DFT results

tetragonal Co1 Ni1 Si4(101) (P4/mmm, #123), 12.3 Å thick layer by GGA-PBEsol => average nearest-neighbour interatomic distance 2.285 Å, z_max − z_min of the slab's atomic positions 10.65 Å, shortest interatomic distance 2.252 Å
TaMoN2 (P-3m1), neutral Mo vacancy, 36-atom cell, from the pure elements by PET-OMat-S (machine-learned potential) => E_form 1.26 eV
AlSb (F-43m) by HSE06@PBE => calculated energy band gap 1.73 eV; vs observed: band gap = 1.63 eV (300 K, bulk)
tetragonal hafnium titanate(100) (I4̄m2, #119), 7.8 Å thick layer by GGA-PBE => E_vac − E_VBM 6.81 eV
rhombohedral In2 P1 Sb1(112̄0) (R3̄m, #166), 6.0 Å thick layer by GGA-PBE => average nearest-neighbour interatomic distance 2.750 Å, z_max − z_min of the slab's atomic positions 4.143 Å, shortest interatomic distance 2.626 Å
orthorhombic Ir2 Mo1 Si2 Ta1 (Pmc2₁, #26) by r²SCAN (remark: doubtful) => cell volume per atom 14.5 Å³/atom
HfPtSSe3 (Pm), sheet, 2 layers by LDA (remark: doubtful) => E_vac − E_VBM 5.44 eV
monoclinic HZO (Pc, #7), Zrᵢ× center, 24-atom supercell, referenced to the pure elements by SevenNet-l3i5 (machine-learned potential) => E_form 4.74 eV
rhombohedral Cd2 Se1 Te1(112̄0) (R3m, #160), 8.9 Å thick layer by GGA-PBEsol => E_vac − E_VBM 5.46 eV
alpha-germanium monoselenide, two-dimensional (2D) nanosheet, 3 layers thick by rVV10 => cleavage energy E_cl 0.50 J m-2
post-perovskite CaRhO₃, N_O center (4-fold site), N doping level: 5.56% by GGA-PBEsol => DOS within ~0.4 eV of E_F 0.492 states/eV per atom, spin polarization near the Fermi level -6.47 %, M_tot per cell 1.476 Bohr magnetons, maximum spin magnetic moment on a single atom 0.211 Bohr magnetons
trigonal Mo1 Se1 Te1 (P3̄m1, #164), two-dimensional (2D) nanosheet, layer count 1 by rev-vdW-DF2 (remark: doubtful) => E_vac − E_CBM 3.66 eV
InAlPAs (P3m1), Se substituting for As, under +1% of biaxial strain in the (0001) plane (on the ordered crystal's own axes), 25% Se by GGA-PBEsol => unit cell dimension a 4.119 Å, lattice parameter c 6.679 Å, average nearest-neighbor distance at the 4-coordinate dopant site 2.632 Å, change in average atomic volume 0.375 %
tetragonal Ca1 Ge2 Pd2 (I4/mmm, #139) by optB88-vdW (remark: doubtful: it includes the strain energy of another functional's geometry) => enthalpy of formation -0.65 eV per atom
NaZn13 (Fm-3c), neutral Zn vacancy (12-fold site), 28-atom cell by GGA-PBEsol => average outward movement of the atoms coordinating the defect site -0.085 Å, maximum displacement of a host atom from its unrelaxed position 0.093 Å
NbCoPb (F-43m), (110) surface, 10.6 Å film by GGA-PBEsol => E_vac − E_CBM 4.31 eV